{"compound": "bixbyite In2O3", "space_group": "Ia-3", "system": "Co on In's site, charge -1, spin 3/2, on the In site with 6 O at a mean 2.19 Å, about C2 symmetry, nucleus: O with 3 In at 2.11 to 2.16 Å and 1 Co at 2.24 Å, 2.24 Å from the atom with the most spin, mean of 2 alike", "method": "PBEsol on HSE06 geometries", "¹⁷O A_iso [MHz]": -8.35, "anisotropic part b of the ¹⁷O hyperfine interaction (A∥ = a_iso + 2b) [MHz]": -3.60, "¹⁷O quadrupolar coupling constant C_Q [MHz]": 2.07, "Voronoi atomic spin population ρ [electrons]": 0.057}
{"compound": "free-standing ZrO2 slab (parent phase: polar orthorhombic Pca21, orientation: (100), cation layers: 6)", "system": "polar axis c, 1×2 cell, bare, doped with 1 Ba for Zr and 1 O vacancy per 51 Å² cell, dopants in the second cation layer", "method": "PBEsol on r²SCAN+rVV10 geometries", "remark": "not checked against measurements; includes a lasting rearrangement of the host", "solution energy per Ba, taking up rock-salt BaO and giving off monoclinic ZrO2 [eV per Ba]": 0.471, "change in E_vac(dopant side) − E_vac(far side) due to doping [eV]": -0.03}